Computed values

According to r²SCAN, Al2Zr3Ge in Cmcm, #63 has a shear modulus of 68 GPa and a Young's modulus (Y) of 171 GPa.
At the HSE06+D3 level, TlBi5B10O24 in P-1 shows a total magnetic moment per atom of 0.0 Bohr magnetons per atom.